DFT results

## SrCrTeO6 [P312, #149]
r²SCAN results
net spin moment: 0.00 μB per atom

## NiPt5 [Cmmm]
r²SCAN results
net spin moment: 0.36 μB per atom

## CrN [P-6m2]
r²SCAN results
net spin moment: 0.00 μB per atom

## Pd9Pt2Bi [P4/mmm, #123]
r²SCAN results
net spin moment: 0.20 μB per atom